compound, space group, system, functional, theoretical band gap [eV]
La2YAlO6, P4/mmm, at p = 5 GPa, PBE, 1.82